## amorphous InGaZnO4 with 6.9 OH per nm², surface Zn atom (bonded to 3 O, and to I of the adsorbate; 0.8 Å below the adsorbate-free surface's top heavy atom) beside reacted SiH2I2 (split into SiH2 (on O), I (on Zn) and I (on In)), coverage 0.86 per nm²
HSE06 ΔSCF on r2SCAN+rVV10 geometries results
remark: its lab check passed, but had no case like this; one small patch, and a learned potential made the glass; the surface is metastable, as it has a lower form; other products may be lower
ΔE_B(Zn 2p3/2) relative to the substrate line: 0.51 eV

## fluorinated wurtzite ZnO(10-10), with 11.9 F per nm², surface Zn atom (bonded to 3 F and O, and to Cl of the adsorbate; 1.4 Å below the adsorbate-free surface's top heavy atom; Zn-F 1.93 to 2.13 Å, Zn-O 2.05 Å, Zn-adsorbate Cl 2.30 Å) beside reacted HfCl4 (split into Cl3Hf (on F, O and Zn) and Cl (on Zn)), coverage 0.75 per nm²
r2SCAN ΔSCF on r2SCAN+rVV10 geometries results
remark: its lab check passed, but had no case like this; the surface is metastable, as it has a lower form; other products may be lower
ΔE_B(Zn 2p3/2) relative to the substrate line: 1.08 eV
Zn 2p3/2 core-level shift excluding final-state screening, relative to the same line of the substrate: 0.42 eV
final-state component of the Zn 2p3/2 CLS (referenced to the substrate line): 0.66 eV

## O(2×1)/Mo(110) with threefold-hollow adsorption at θ_O = 0.5, Zn atom (bonded to 2 C, and to 3 Mo of the surface) of intact adsorbed ZnEt2, coverage 0.89 per nm²
r2SCAN ΔSCF on r2SCAN+rVV10 geometries results
remark: not checked against measurements; at best metastable, as a reacted form is lower
core-level Zn 2p3/2 binding-energy shift (relative to Zn bonded to 2 C in gaseous ZnEt2, after adding the adsorbate-free surface's work function): -2.10 eV
initial-state part of the Zn 2p3/2 shift (relative to Zn bonded to 2 C in gaseous ZnEt2, after adding the adsorbate-free surface's work function): 1.17 eV
final-state (screening) part of the Zn 2p3/2 shift (relative to Zn bonded to 2 C in gaseous ZnEt2, after adding the adsorbate-free surface's work function): -3.27 eV